DFT results

Formula, Space group, Case, Functional, Remark, log₁₀ cv for 50% C trapping at 100 °C (cv in vacancies per host atom), log₁₀ cv for 50% C trapping at 400 °C (cv in vacancies per host atom), log₁₀ cv for 50% C trapping at 800 °C (cv in vacancies per host atom)
platinum dialuminide, Fm-3m, C bound to the Pt vacancy, RPBE on rescaled r2SCAN geometries, "not checked against measurements; a lower, broken-up form of the interstitial isn't counted", -33.7, -19.1, -12.4
ZrN, Fm-3m, C trapped at a vacancy of Zr, RPBE on rescaled r2SCAN geometries, not checked against measurements, -11.4, -6.3, -3.9
Mo, Im-3m, C trapped at a vacancy, r2SCAN+rVV10 on rescaled r2SCAN geometries, not checked against measurements, -23.9, -13.4, -8.6
nickel monoaluminide, Pm-3m, C bound to the Ni vacancy, r2SCAN+rVV10 on rescaled r2SCAN geometries, not checked against measurements, -7.2, -4.2, -2.8